Computed values

β-Si3N4(0001) with NH2 and NH coverages of 6.0 and 6.0 nm⁻², etch step (*N)2SnF2 + HCl(g) → (*N)SnClF2 + *NH (HCl breaking the Sn-N back bond; once the site has reacted with 1 HF; Sn in place of the reacting Si atom; the site also has a dative bond to *NH2), lateral cell size: 1.50 nm²
functional: r2SCAN+rVV10
remark: this method missed its lab check on barriers; a higher saddle may lie on the way; a lower adsorbed state, with the proton already passed, may exist; a proton is already shared or passed in the adsorbed state
activation energy from the adsorbed state: 2.91 eV

a-SiO2, surface OH number density = 4.1 per nm², etch step (*O)3Si(OH) + HF(g) + NH3(g) → (*O)2SiF(OH) + *OH + NH3(g) (HF breaking the Si-O back bond, with NH3 as the proton's relay), initial d(Si–O) = 1.60, 1.63, 1.64, 1.64 Å at one Si site, 1.45 nm² supercell
functional: r2SCAN+rVV10
remark: this method missed its lab check on barriers; a higher saddle may lie on the way; one patch of a glass that a learned potential made; one site of one small amorphous model; the saddle covers only a later part of the step; the surface is metastable, as it has a lower form
activation energy from the adsorbed state: 0.77 eV
transition-state energy relative to the separated reactants: -1.06 eV

H-covered Ge(110), reaction GeH2(g) + H* → GeH3* (insertion in a surface bond) at a surface Ge atom, 1.36 nm² cell
functional: HSE06-D3(BJ)//r2SCAN+rVV10
remark: not checked against measurements
activation energy from the adsorbed state: 0.10 eV
transition-state energy relative to the separated reactants: -0.93 eV
Ea,rev: 1.46 eV

otherwise H-covered Si(001)-(2×1) with SB steps (nonrebonded), reaction SiH2Cl2(g) → SiHCl2* + H* (dissociative adsorption) at two neighbouring atoms of a step's edge (bare Si and bare Si), 4.73 nm² simulation cell
functional: HSE06-D3(BJ)//r2SCAN+rVV10
remark: r2SCAN+rVV10 missed its lab check on barriers; a spin crossing wasn't calculated
activation energy from the adsorbed state: 0.30 eV
transition-state energy relative to the separated reactants: -0.22 eV
Ea,rev: 2.40 eV
effective energy barrier (largest climb from any state to any later state on the path): 0.30 eV

non-crystalline HfO2 with 6.7 surface OH groups per square nanometer, reaction [C5H7O2]* + Hf(NEtMe)4 → NEtMe* + [C5H7O2]Hf(NEtMe)3* (Hf(NEtMe)4 = tetrakis(ethylmethylamido)hafnium) at a full inhibitor layer of acetylacetone (enol) (bound by Hacac + OH* → C5H7O2* + H2O; 3.3 per nm²), 1.19 nm² periodic slab model
functional: r2SCAN+rVV10
remark: not checked against measurements; a higher saddle may lie on the way; an unconfirmed saddle; crowded by its periodic images; one patch of a glass that a learned potential made
activation barrier from the adsorbed state: 2.41 eV

clean tungsten (110) surface, reaction Ta(NMe2)5 → Ta(NMe2)4* + NMe2* (Ta(NMe2)5 = pentakis(dimethylamido)tantalum), 1.13 nm² periodic slab model
functional: rev-vdW-DF2//r2SCAN+rVV10
remark: r2SCAN+rVV10 missed its lab check on barriers; the adsorbed molecule has a nearly broken bond
activation barrier from the adsorbed state: 0.02 eV

Si(001)-(2×1):H surface, apart from the reacting sites, reaction Ge2H6(g) → Ge2H5* + H* (dissociative adsorption) at the two atoms of one dimer (bare Ge and bare Ge), 2.36 nm² simulation cell
functional: r2SCAN+rVV10
remark: this method missed its lab check on barriers
activation energy from the adsorbed state: 0.52 eV
transition-state energy relative to the separated reactants: -0.01 eV
Ea,rev: 2.11 eV
effective energy barrier (largest climb from any state to any later state on the path): 0.52 eV

non-crystalline Al2O3 with 7.2 F atoms per square nanometre, ligand transfer F* + BCl3 → Cl* + BFCl2, which hands Cl to a top Al atom (originally bonded to 2 O and 2 F), in-plane supercell area: 1.11 nm2
functional: r2SCAN+rVV10
remark: this method missed its lab check on barriers; a barrierless path may exist; a lower path may exist; one patch of a glass that a learned potential made; the surface is metastable, as it has a lower form
activation energy from the adsorbed state: 0.22 eV
transition-state energy relative to the separated reactants: -0.30 eV
reverse barrier from the adsorbed products: 0.56 eV
max_(i<j) (Ej − Ei) along the reaction path, including desorption: 0.49 eV